Simulation summary

Tl2CdSnTe4(100) slab in I-42m, thickness t = 4.3 Å by DFT-PBE → avg. NN distance rNN 3.021 angstrom, vertical distance between the film's topmost and bottommost nuclei 2.980 angstrom, shortest interatomic contact 2.809 angstrom
CoSn2, (101) surface slab, thickness ≈ 8 Å, Si substituted for the outermost Sn by DFT-PBEsol → avg. NN distance rNN 2.453 angstrom, z_max − z_min of the atomic positions 6.037 angstrom, first-neighbor distance from a substitutional site to the film's host atoms 2.321 angstrom